We ran r2SCAN+rVV10 on Ir3S5Tl (space group C2/m) and found that its bulk elastic modulus is 82 GPa.

When Au2BiCs (space group P4/nmm) is calculated with r2SCAN+rVV10, the atomic volume is 34 Å³/atom.